Calculated properties

[MACE-MPA-0 (machine-learned potential)] ordered InCl0.5I0.5 in P4/mmm, #123: lowest zone-center optical phonon frequency (negative if imaginary) = -60.56 cm⁻¹
[GGA-PBE] cubic PbZrO3 in Pm-3m: lowest zone-center optical phonon frequency (negative if imaginary) = -124.9 cm⁻¹
[PET-OMat-S (machine-learned potential)] hcp Ag in P6_3/mmc, #194, +2.4% biaxial strain parallel to (10-10): lowest zone-center optical phonon frequency (negative if imaginary) = 48.80 cm⁻¹
[PET-MAD-S 1.6 (machine-learned potential)] lead beryllium tin telluride (Pb2BeSn2Te5) in P4mm, #99: lowest zone-center optical phonon frequency (negative if imaginary) = -274.1 cm⁻¹